Simulation summary

| compound | symmetry | system | functional | result |
|---|---|---|---|---|
| RhPtSb2 | No. 164 | - | r2SCAN meta-GGA | plasma energy 6.3 eV; root mean square Fermi speed 0.83 ×10⁶ m/s; coupling weighted logarithmic mean phonon energy 9.4 meV; coupling weighted root mean square phonon energy 12 meV; lambda times mean square phonon energy 100 meV²; phonon energy below which half of lambda lies 8.0 meV |
| Ba2AlGeP | No. 11 | 600 K | r²SCAN+rVV10 | lattice thermal conductivity (a) 0.70 W/(m K); lattice thermal conductivity (b) 1.8 W/(m K); lattice thermal conductivity (c) 0.73 W/(m K) |